{"formula": "tetragonal Hf0.5Zr0.5O2 in P42/nmc with La at 12.5% and Ti at 6.25% of the cation sites and O vacancies at 3.12% of the O sites for charge neutrality", "case": "stress-free, one quasi-random Hf13Zr13La4Ti2O62 cell", "xc": "r2SCAN+rVV10", "remark": "the tetragonal cell is distorted, and is tetragonal only on average", "mean Born effective charge of La [e]": 4.24, "mean Born effective charge of Hf [e]": 5.22, "mean Born effective charge of Zr [e]": 5.38, "mean Born effective charge of Ti [e]": 5.12, "mean Born effective charge of O [e]": -2.66}